DFT results

Task: estimate the r2SCAN+U result for triclinic Ni3ZnB4O10 (P1, No. 1).
Answer: m* of holes at 8° from the a-axis 15 m_0, effective mass of holes in a direction inclined at 24° to [011] 20 m_0 and effective mass of holes in a direction inclined at 5° to [11−1] 45 m_0

Q: What does r2SCAN+U give for tetragonal NiLiRb2F6 (I4/mmm, No. 139)?
A: The hole effective mass in the ab plane is 4.9 m_0 and the mh* along c is 1.4 m_0.

Task: estimate the r2SCAN+U result for monoclinic VBa2F8 (C2/m, No. 12).
Answer: hole eff. mass (8° from ab-plane normal) 8.6 m_0 and m* of holes at 8° from the a-axis 11 m_0

Task: estimate the DFT (r2SCAN) result for tetragonal Ga2SeO6 (P4_2/mnm, No. 136).
Answer: hole effective mass in the ab plane 1.5 m_0 and mh* along c 2.1 m_0